Simulation summary

reaction Ru(chd)(CO)3* + O* → Ru(CO)3* + cyclo[CH(O)CH2CH2CHCHCH]* on Ru(10-15) precovered with 5.9 O per nm², 1.69 nm² cell, chd: 1,3-cyclohexadiene
functional: r²SCAN+rVV10//rev-vdW-DF2
remark: the same calculation in rev-vdW-DF2 missed its lab check on clean surfaces' barriers; the barrier may be far too high, as the path may not begin at the reactant's lowest pose; the layer rearranges into a higher form than its reference, and a lower one may exist; the search may have missed a lower arrangement of the layer; the clean surface was searched harder than the layer; only an estimate, as no saddle converged; it binds differently on the clean surface; the clean surface's cell may differ in width; the clean surface's value is doubtful
difference in gas-referenced transition-state energy between the covered and clean surfaces (covered − clean): 1.66 eV